[DFT (PBEsol)] orthorhombic AgInBi (Imm2), (010) slab, 10.6 Å film: work function φ = 4.22 eV